SiOCH model surface of methylated a-SiO2 (2.8 Si-CH3/nm², 1.4 OH/nm²), reaction Ru(tmm)(CO)3 → Ru(tmm)(CO)2* + CO (Ru(tmm)(CO)3 = tricarbonyl(trimethylenemethane)ruthenium) at a full inhibitor layer of (dimethylamino)dimethyl(octyl)silane (bound by SiMe2(nOct)(NMe2) + H* → SiC10H23* + C2H7N; 0.7 per nm²), 1.45 nm² supercell
functional: HSE06-D3(BJ)//r2SCAN+rVV10
remark: not checked against measurements; one patch of a glass that a learned potential made; the slab may have a lower form
transition-state energy (relative to the separated reactants): 1.42 eV
activation barrier (from the adsorbed state): 2.00 eV
shift of the transition-state energy by the inhibitor (inhibited less uninhibited surface, each at its best site): 0.26 eV
reaction energy (from the separated reactants to the adsorbed products): 1.07 eV
reaction energy (from the separated reactants to the separated products): 1.30 eV

clean (0001) facet of Ru, reaction Ru(tmm)(CO)3 → Ru(tmm)(CO)2* + CO* (Ru(tmm)(CO)3 = tricarbonyl(trimethylenemethane)ruthenium) at a full inhibitor layer of HCOOH (bound by HCOOH → CHO2* + ½ H2; 7.6 per nm²), 1.57 nm² supercell
functional: optB88-vdW//r2SCAN+rVV10
remark: not checked against measurements; the inhibitors move aside, over an unknown barrier
transition-state energy (relative to the separated reactants): 1.59 eV
activation barrier (from the adsorbed state): 2.27 eV
shift of the transition-state energy by the inhibitor (inhibited less uninhibited surface, each at its best site): 4.74 eV
reaction energy (from the separated reactants to the adsorbed products): 0.11 eV

amorphous Si3N4 with 4.3 NH2 and 4.3 NH per nm², reaction Mo(CO)6 → MoC6O6(NH2)* (in which the surface's Si-N bond parts, with what it took from the surface in brackets) at a full inhibitor layer of trichloro(propyl)silane (bound by Si(nPr)Cl3 + H* → SiC3H7Cl2* + HCl; 2.6 per nm²), less one molecule per cell,, 1.16 nm² cell
functional: HSE06-D3(BJ)//r2SCAN+rVV10
remark: not checked against measurements; from a constrained structure, not a true saddle; its edge-sharing tetrahedra may be unusually reactive; one patch of a glass that a learned potential made; the slab has a lower form
transition-state energy (relative to the separated reactants): 1.47 eV
activation barrier (from the adsorbed state): 2.05 eV
shift of the transition-state energy by the inhibitor (inhibited less uninhibited surface, each at its best site): 0.59 eV

a-Al2O3 (7.2 OH/nm²), reaction Zr(NMe2)4 → Zr(NMe2)3* + NMe2* (Zr(NMe2)4 = tetrakis(dimethylamido)zirconium), 1.11 nm² supercell
functional: r2SCAN+rVV10
remark: this method missed its lab check on barriers; crowded by its periodic images; one patch of a glass that a learned potential made; other bonds change too; the saddle may be that of another motion; the slab has a lower form
transition-state energy (relative to the separated reactants): -1.12 eV

amorphous WO3 with an OH density of 4.1 nm⁻², as a model of native W oxide, reaction O-H* + HfCl4 → O-HfCl3* + HCl at a full inhibitor layer of bis(dimethylamino)dimethylsilane (bound by SiMe2(NMe2)2 + 2 H* → SiC4H13N* + C2H7N; 2.0 per nm²), less one molecule per cell,, 1.46 nm² supercell
functional: r2SCAN+rVV10
remark: not checked against measurements; an unconfirmed saddle; one patch of a glass that a learned potential made
transition-state energy (relative to the separated reactants): -1.45 eV
activation barrier (from the adsorbed state): 0.61 eV
shift of the transition-state energy by the inhibitor (inhibited less uninhibited surface, each at its best site): -0.62 eV

bare Mo(110), reaction Mo(NMe2)4 → Mo(NMe2)3* + NMe2* (Mo(NMe2)4 = tetrakis(dimethylamido)molybdenum) at a full inhibitor layer of (dimethylamino)trimethylsilane (bound by SiMe3(NMe2) → SiC5H14N* + ½ H2; 2.0 per nm²), 1.54 nm² cell
functional: rev-vdW-DF2//r2SCAN+rVV10
remark: not checked against measurements; a structure isn't fully relaxed; the inhibitors move aside, over an unknown barrier; the top may be a constrained point on the way into the layer
transition-state energy (relative to the separated reactants): 2.88 eV
shift of the transition-state energy by the inhibitor (inhibited less uninhibited surface, each at its best site): 6.72 eV

clean (110) facet of W, reaction MoCl5 → MoCl4* + Cl* at a full inhibitor layer of pyrrole (bound by pyrrole → C4H4N* + ½ H2; 4.7 per nm²), less one molecule per cell,, 1.48 nm² supercell
functional: optB88-vdW//r2SCAN+rVV10
remark: not checked against measurements; from a constrained structure, not a true saddle
transition-state energy (relative to the separated reactants): -1.80 eV
shift of the transition-state energy by the inhibitor (inhibited less uninhibited surface, each at its best site): 4.19 eV

clean (111) facet of Pt, reaction [C5H6O2]H* + MoO2Cl2 → [C5H6O2]MoOCl2(OH)* at a full inhibitor layer of acetylacetone (enol) (bound by Hacac → C5H7O2* + ½ H2; 2.4 per nm²), 1.67 nm² supercell
functional: optB88-vdW//r2SCAN+rVV10
remark: not checked against measurements
transition-state energy (relative to the separated reactants): -0.08 eV
activation barrier (from the adsorbed state): 0.71 eV
reaction energy (from the separated reactants to the adsorbed products): -0.89 eV

clean (111) facet of Cu, reaction Hf(NMe2)4 → Hf(NMe2)3* + NMe2* (Hf(NMe2)4 = tetrakis(dimethylamido)hafnium) at a full inhibitor layer of acetic acid (bound by AcOH → C2H3O2* + ½ H2; 6.7 per nm²), less one molecule per cell,, 1.48 nm² supercell
functional: r2SCAN+rVV10
remark: not checked against measurements; the inhibitors move aside, over an unknown barrier
transition-state energy (relative to the separated reactants): -0.21 eV
activation barrier (from the adsorbed state): 0.68 eV
reaction energy (from the separated reactants to the adsorbed products): -0.49 eV

amorphous HfO2 with 6.7 OH per nm², reaction O-H* + HfCp(NMe2)3 → O-Hf(C5H5)(NMe2)2* + HNMe2 (HfCp(NMe2)3 = (cyclopentadienyl)tris(dimethylamido)hafnium) at a full inhibitor layer of aniline (bound by aniline + OH* → C6H6N* + H2O; 4.2 per nm²), 1.19 nm² cell
functional: HSE06-D3(BJ)//r2SCAN+rVV10
remark: not checked against measurements; a surface atom is drawn up, over an unknown barrier; an unconfirmed saddle; one patch of a glass that a learned potential made
transition-state energy (relative to the separated reactants): 1.73 eV
activation barrier (from the adsorbed state): 2.52 eV
shift of the transition-state energy by the inhibitor (inhibited less uninhibited surface, each at its best site): 3.48 eV

OSG (SiCOH) with a Si-CH2-Si to Si-O-Si ratio of 1:3 (Si32C16O48H32 cell), reaction Si-C + HF → Si-F + H-C of one molecule with one Si-C bond, site selected for a low-lying product state, Si–C distance 1.87 Å, first shell of 2 O and 2 C for the attacked Si, 2 H and 2 Si for the leaving C, Si–C–neighbor angles 107°, 111°, 116°
functional: r2SCAN+rVV10
remark: barely checked against measurements; the glass is a bond-switching model; probably about 0.2 eV too low, to judge by coupled cluster on molecules
transition-state energy (relative to the free gas and the empty glass): 1.22 eV
activation barrier (from the molecule's lowest state beside the bond): 1.75 eV

TiN (100), bare, reaction [C4H9S]* + MoCl5 → Cl* + [C4H9S]MoCl4* at a full inhibitor layer of butanethiol (bound by BuSH → C4H9S* + ½ H2; 5.6 per nm²), 1.78 nm² supercell
functional: r2SCAN+rVV10
remark: not checked against measurements; from a constrained structure, not a true saddle; the reference layer relaxed to a lower form; the top may be a constrained point on the way into the layer
transition-state energy (relative to the separated reactants): 0.89 eV

amorphous MoO3, OH coverage 4.1 nm⁻² (native MoOx model), reaction O-[C6H11]* + MoCl5 → O-MoCl4* + [C6H11]Cl at a full inhibitor layer of 3-hexyne (bound by hexyne + H* → C6H11*; 2.7 per nm²), 1.46 nm² supercell
functional: HSE06-D3(BJ)//r2SCAN+rVV10
remark: not checked against measurements; a structure isn't fully relaxed; from a constrained structure, not a true saddle; one patch of a glass that a learned potential made
transition-state energy (relative to the separated reactants): 2.08 eV
activation barrier (from the adsorbed state): 2.77 eV

clean Si(001)-2×1, with one P atom in the nearest like top site that isn't bonded to the site, reaction PH3(g) → PH2* + H* (dissociative adsorption) at the two atoms of one dimer (bare Si and bare Si), 2.36 nm² cell
functional: RPBE//r2SCAN+rVV10
remark: r2SCAN+rVV10 missed its lab check on barriers
transition-state energy (relative to the separated reactants): -0.04 eV
reverse barrier: 1.78 eV

a-Na2Si2O5, reaction Si-O + H2O → Si-OH + H-O of one molecule with one Si-O bond, arithmetic mean across 3 typical bonds
functional: rev-vdW-DF2 on r2SCAN+rVV10 geometries
remark: barely checked against measurements; a learned potential made the glass; probably about 0.2 eV too low, to judge by coupled cluster on molecules; the search is unsure in glasses with a metal; at some sites the attacked bond doesn't fully break; at some sites it includes a lasting rearrangement of the glass; at some sites a higher saddle may lie on the way
transition-state energy (relative to the free gas and the empty glass): 1.15 eV

hydroxylated m-ZrO2(-111), bridging OH coverage 4.5 nm⁻², reaction O-H* + Ru(tmm)(CO)3 → O-Ru(CO)3(tmm·H)* (Ru(tmm)(CO)3 = tricarbonyl(trimethylenemethane)ruthenium) at a full inhibitor layer of aniline (bound by aniline + OH* → C6H6N* + H2O; 2.3 per nm²), less one molecule per cell,, 1.33 nm² supercell
functional: ωB97M-V//r2SCAN+rVV10
remark: not checked against measurements; other bonds change too
transition-state energy (relative to the separated reactants): 0.28 eV
activation barrier (from the adsorbed state): 1.35 eV
shift of the transition-state energy by the inhibitor (inhibited less uninhibited surface, each at its best site): -0.16 eV
reaction energy (from the separated reactants to the adsorbed products): -0.15 eV

a-Ta2O5 (4.7 OH/nm²), reaction O-H* + HfCl4 → O-HfCl3* + HCl at a full inhibitor layer of butanethiol (bound by BuSH + OH* → C4H9S* + H2O; 3.1 per nm²), less one molecule per cell,, 1.27 nm² supercell
functional: optB88-vdW//r2SCAN+rVV10
remark: not checked against measurements; an unconfirmed saddle; one patch of a glass that a learned potential made; the slab has a lower form
transition-state energy (relative to the separated reactants): -1.10 eV
activation barrier (from the adsorbed state): 0.74 eV
shift of the transition-state energy by the inhibitor (inhibited less uninhibited surface, each at its best site): 0.24 eV

amorphous InGaZnO4, reaction Ga-O + H2 → Ga-H + H-O of one molecule with one Ga-O bond, lowest found in a search over such bonds
functional: PBE0-D3(BJ) on r2SCAN+rVV10 geometries
remark: barely checked against measurements; a learned potential made the glass; probably about 0.2 eV too low, to judge by coupled cluster on molecules; the search is unsure in glasses with a metal; reducing the cations instead may be far more favourable; the attacked bond doesn't fully break
transition-state energy (relative to the free gas and the empty glass): 0.93 eV

organosilicate glass (SiCOH) with CH3/Si = 1/3 (Si30C10O55H30 model), reaction Si-CH3 + H2 → Si-H + CH4 of one molecule with one Si-CH3 bond, a single typical 1.83 Å bond between the attacked Si (bound to 3 O, 1 C) and the leaving C (bound to 3 H, 1 Si, angles to the bond 109°, 111°, 113°)
functional: rev-vdW-DF2 on r2SCAN+rVV10 geometries
remark: barely checked against measurements; the glass is a bond-switching model; other bonds change too; probably about 0.2 eV too low, to judge by coupled cluster on molecules
transition-state energy (relative to the free gas and the empty glass): 2.94 eV
activation barrier (from the molecule's lowest state beside the bond): 3.00 eV

wurtzite CoO(0001) with 5.7 bridging OH per nm² (a model of native cobalt oxide), reaction MoO2Cl2 → MoO2Cl* + Cl* at a full inhibitor layer of acetic acid (bound by AcOH + OH* → C2H3O2* + H2O; 5.7 per nm²), 1.40 nm² supercell
functional: optB88-vdW//r2SCAN+rVV10
remark: not checked against measurements; from a constrained structure, not a true saddle; this method nearly closes the oxide's gap
transition-state energy (relative to the separated reactants): 0.93 eV
shift of the transition-state energy by the inhibitor (inhibited less uninhibited surface, each at its best site): 3.21 eV